DFT results

r2SCAN+D3(BJ)-ATM run on ordered NbMoS3.5Se0.5 (space group Pm, #6) finished: density of states within about 0.4 eV of the Fermi level = 0.488 states/eV per atom
HSE03 run on Ru4IrNiAl4 (space group P4mm), neutral Ir vacancy, 40-atom cell finished: density of states within about 0.4 eV of the Fermi level = 0.601 states/eV per atom
DFT-r2SCAN run on Ag12CuIn3 (space group P4/mmm, #123), neutral interstitial indium (In_i), 32-atom cell finished: density of states within about 0.4 eV of the Fermi level = 0.275 states/eV per atom
DFT-PBEsol run on HfIr2Zn (space group Fm-3m, #225), neutral hafnium vacancy defect (Vac_Hf), 32-atom cell (remark: doubtful) finished: density of states within about 0.4 eV of the Fermi level = 0.322 states/eV per atom
DFT-PBEsol run on BaCu3S3 (space group R-3, #148), neutral sulfur-on-copper antisite defect (S_Cu), 28-atom cell finished: density of states within about 0.4 eV of the Fermi level = 0.580 states/eV per atom
DFT-PBEsol run on Ti12Ir2CuNi (space group Fm-3) finished: density of states within about 0.4 eV of the Fermi level = 1.280 states/eV per atom, energy of mixing from Ti6IrCu and Ti6IrNi in the Pm-3 structure = -2.140 meV/atom
DFT-HSE06 run on LaNiAgSi2 (space group P4/nmm), neutral Ni vacancy, 30-atom cell finished: density of states within about 0.4 eV of the Fermi level = 0.315 states/eV per atom
MS-PBEl run on Mn7RuN8 (space group P4/mmm), far pair (remark: not the ground state) finished: density of states within about 0.4 eV of the Fermi level = 0.495 states/eV per atom, spin polarisation near the Fermi level = 33.19 %, net spin moment of the cell = 50.61 μB, largest spin moment on one atom = 3.496 μB
MS-PBEl run on TiPd2SiGe (space group I4mm, #107) finished: density of states within about 0.4 eV of the Fermi level = 0.655 states/eV per atom
optB88-vdW run on TiIrGe (space group P-62c, #190), lead substituting for germanium (Pb_Ge), 1 in 12 (remark: doubtful: the average over energy may be far from the value at the Fermi level itself, and can even change the other way) finished: density of states within about 0.4 eV of the Fermi level = 0.452 states/eV per atom
optPBE-vdW run on Y6C2N (space group C2/m), neutral Y vacancy (next to 3 C), 36-atom cell (remark: doubtful: the average over energy may be far from the value at the Fermi level itself, and can even change the other way) finished: density of states within about 0.4 eV of the Fermi level = 0.794 states/eV per atom
DFT-HSE06 run on SrRh6GeAs3 (space group P-6m2, #187) finished: density of states within about 0.4 eV of the Fermi level = 0.350 states/eV per atom